First-principles data

crystal, space group, functional, volume [Å³/atom]
NiV2S4, C2/m, r2SCAN meta-GGA, 16.1